- single-layer SnS-type SnSiTe₂ with upper Si/Te and lower Sn/Te atoms, uniform switching path, fixed lattice constants: PBEsol (remark: not checked against measurements) transition barrier between opposite polarization states 40.44 meV per 4-atom cell